Q: What does DFT (r2SCAN) give for KV2IO8 in C2/m?
A: The electron effective mass me* along the b direction is 0.63 m0, the me*[100] is 0.98 m0 and the effective mass of electrons along the ab-plane normal is 18 m0.